Simulation summary

La2 S2 Te1 (Fddd) | r2SCAN | ΔE_mix vs. Fddd La2Te3 and Fddd La2S3: -11.77 meV atom⁻¹